Calculated properties

A Si vacancy (V_Si) in Si-I (charge +1, spin 1/2, about D2d symmetry, nucleus: Si with 4 Si at 2.35 to 2.37 Å, 5.96 Å from the atom with the most spin, mean of 8 alike) was studied in HSE (remark: the ground state is unsure; may not be the lowest state of this charge; not fully relaxed; not the lowest state that a search found; rough, as it's sensitive to the k-mesh; the isotropic part lacks core polarization), where its ²⁹Si A-tensor principal component of least magnitude equals -2.55 MHz, its ²⁹Si principal hyperfine coupling constant (intermediate in magnitude) equals -2.63 MHz and its silicon-29 hyperfine interaction along the principal axis of strongest coupling equals -5.54 MHz.

A defect pair of a C atom occupying a Si lattice site and an O atom occupying a N lattice site (C_Si–O_N) in beta-N4Si3 (charge 0, spin 1/2, on the N site with 3 Si at a mean 1.73 Å, about Cs symmetry, nucleus: Si with 4 N at 1.72 to 1.77 Å, 2.79 Å from the atom with the most spin, mean of 2 alike) was studied in HSE (remark: the isotropic part lacks core polarization), where its ²⁹Si A-tensor principal component of least magnitude equals -2.16 MHz, its ²⁹Si principal hyperfine coupling constant (intermediate in magnitude) equals -2.93 MHz and its silicon-29 hyperfine interaction along the principal axis of strongest coupling equals -6.29 MHz.

C on Si's site next to a vacancy of Si in 4H-SiC (P63mc) (4H polytype, charge -2, spin 1, on the hexagonal site of Si and the quasi-cubic site of Si, about C1 symmetry, nucleus: Si with 4 C at 1.83 to 1.93 Å, 3.53 Å from the atom with the most spin) was studied in HSE (remark: the isotropic part lacks core polarization), where its ²⁹Si A-tensor principal component of least magnitude equals 15.0 MHz, its ²⁹Si principal hyperfine coupling constant (intermediate in magnitude) equals 15.0 MHz and its silicon-29 hyperfine interaction along the principal axis of strongest coupling equals 15.6 MHz.

Ti on Si's site in Si2N2O (Cmc21) (charge -1, spin 1/2, about C1 symmetry, nucleus: Si with 1 O at 1.63 Å and 3 N at 1.67 to 1.74 Å, 3.01 Å from the atom with the most spin) was studied in HSE (remark: the isotropic part lacks core polarization), where its ²⁹Si A-tensor principal component of least magnitude equals -29.2 MHz, its ²⁹Si principal hyperfine coupling constant (intermediate in magnitude) equals -29.7 MHz and its silicon-29 hyperfine interaction along the principal axis of strongest coupling equals -34.0 MHz.

Within HSE, a Cu atom occupying a Si lattice site (Cu_Si) in alpha-quartz O2Si (P3221) (charge -2, spin 1/2, about C2 symmetry, nucleus: Si with 4 O at 1.56 to 1.65 Å, 3.12 Å from the atom with the most spin, mean of 2 alike) (remark: the isotropic part lacks core polarization) is found to have a ²⁹Si A-tensor principal component of least magnitude of -2.79 MHz, a ²⁹Si principal hyperfine coupling constant (intermediate in magnitude) of -3.75 MHz and a silicon-29 hyperfine interaction along the principal axis of strongest coupling of -5.33 MHz.

A defect pair of a Si vacancy and the H interstitial (V_Si–H_i) in zinc-blende GeSi (F-43m) (an ordered alloy, charge -1, spin 1, about C3v symmetry, nucleus: Si with 4 Ge at 2.40 Å, 6.14 Å from the atom with the most spin, mean of 3 alike) was studied in HSE (remark: the isotropic part lacks core polarization), where its ²⁹Si A-tensor principal component of least magnitude equals -3.30 MHz, its ²⁹Si principal hyperfine coupling constant (intermediate in magnitude) equals -3.49 MHz and its silicon-29 hyperfine interaction along the principal axis of strongest coupling equals -5.41 MHz.